Calculated properties

Q: What does one-shot HSE06 on r²SCAN+rVV10 orbitals and geometries give for an m-HfO2 (010) slab in vacuum (P21/c, 4 cation layers) (clean slab) (remark: not checked against measurements; it may have no barrier to the lower form; only metastable; the k-mesh can miss a band edge)?
A: The electron affinity E_vac − E_C (bulk E_C, avg. of both faces) is 3.12 eV.

Q: What does r²SCAN+rVV10 give for an unsupported (111) nanosheet comprising 5 cationic layers of orthorhombic Pca21-ZrO2 (c-axis polarization, per 46 Å² cell: 1 extra Cl⁻ on the positive side, 1 extra H⁺ on the negative side) (remark: not checked against measurements; sensitive to the arrangement of H; the k-mesh can miss a band edge)?
A: The electron affinity of the P+ face measured from the bulk E_C is 3.36 eV and the electron affinity E_vac − E_C (bulk E_C, surface with negative bound polarization charge) is 2.09 eV.

Q: What does HSE06 on r²SCAN+rVV10 geometries give for a free-standing (001) film of 6 cation layers cut from monoclinic (P21/c) Hf0.5Zr0.5O2 (Hf and Zr in alternate planes, with 4 H2O taken up on each face per 27 Å² cell) (remark: not checked against measurements; some molecules are loosely bound and turn easily; sensitive to the arrangement of H; the k-mesh can miss a band edge)?
A: The E_vac − E_CBM(bulk) at the surface with the higher vacuum level is 2.08 eV and the electron affinity from the bulk CBM at the surface with the lower vacuum level is 0.63 eV.